Simulation summary

| crystal | space group | functional | result |
|---|---|---|---|
| monoclinic AcBi3S6 | No. 11 | r2SCAN+rVV10 | average Bader volume of Bi 22.6 Å^3; average Bader volume of Ac 23.6 Å^3; average Bader volume of S 29.1 Å^3 |
| hexagonal Zr3RhAu2Zn3 | No. 189 | r²SCAN | ρλ figure of merit along the worst transport axis 40.9 ×10⁻¹⁶ Ω m² |
| Sc8CP3S3 | R-3m | r²SCAN | ε_2^inter(3 eV) 8.4; ε_2^inter(5 eV) 6.8 |
| rhombohedral Mn2Ru4GaGe | No. 166 | r²SCAN | magnetic moment per atom 0.00 Bohr magnetons per atom |
| tetragonal Hf6AlSn | No. 123 | r²SCAN | absorption cross section per unit volume of a small sphere in water from 400 to 700 nm 15 μm²/μm³; absorption cross section per unit volume of a small sphere in water from 700 to 1350 nm 4.0 μm²/μm³ |
| triclinic Rb2GeSe3 | No. 2 | r2SCAN+rVV10 | average Bader volume of Rb 29.6 Å^3; average Bader volume of Ge 16.0 Å^3; average Bader volume of Se 42.0 Å^3 |
| orthorhombic LaBO3 | No. 40 | r²SCAN | number of electrons in occupied 5d states per La atom 1.1; occupied La 5d band center relative to the valence band maximum -3.04 eV; number of electrons in occupied 4f states per La atom 0.2; occupied La 4f band center relative to the valence band maximum -1.90 eV; number of electrons in occupied 2p states per B atom 1.0; occupied B 2p band center relative to the valence band maximum -4.21 eV |
| Fe6O7F5 | P1 | r2SCAN+U | effective valence band density of states (300 K) 2.7e+20 cm⁻³; energy offset ΔE to the next same-spin valence band 0.08 eV; depth of the opposite-spin valence-band top below the VBM 0.10 eV |
| tetragonal PbTh2N2 | No. 139 | r²SCAN | absorption cross section per unit volume of a small sphere in water from 400 to 700 nm 7.9 μm²/μm³; absorption cross section per unit volume of a small sphere in water from 700 to 1350 nm 17 μm²/μm³ |
| monoclinic Tl5USe4 | No. 12 | r2SCAN+rVV10 | absolute local spin moment on U including SOC 2.22 μ_B |
| Fe6Ni2Pt | C2/m | r²SCAN | electronic density of states N(E_F) with SO coupling 0.61 per eV per atom; spin-orbit-corrected cohesive energy E_coh 4.75 eV atom⁻¹ |
| triclinic C12H18N2Zn | No. 2 | r2SCAN+rVV10 | volume 8.7 Å3/atom |